{"formula": "M-fergusonite lutetium niobate", "case": "+2% uniaxial strain along [010], other dimensions held", "xc": "r2SCAN+SOC", "hole effective mass (harmonic mean over directions) [mₑ]": 1.852, "strain energy per atom [meV/atom]": 3.483, "tension-positive uniaxial stress [GPa]": 4.575}
{"formula": "Ga2B3N5", "sg": "Cm", "case": "-0.75% biaxial strain in the (010) plane", "xc": "r2SCAN meta-GGA", "remark": "doubtful", "hole effective mass (harmonic mean over directions) [mₑ]": 0.627}